First-principles data

Task: estimate the Boltzmann equation in PET-MAD, on a structure that the potential relaxed and DFT didn't result for Ag₂BaS₂ (#141) (temperature: 300).
Answer: MLIP-predicted mean relative line width of the phonon modes at 300 K from the Peierls-Boltzmann equation 11.3 %

Task: estimate the Boltzmann equation in PET-MAD, on a structure that the potential relaxed and DFT didn't result for BaB₂O₄ (BBO) (#167) (temperature: 300).
Answer: MLIP-predicted mean relative line width of the phonon modes at 300 K from the Peierls-Boltzmann equation 8.1 %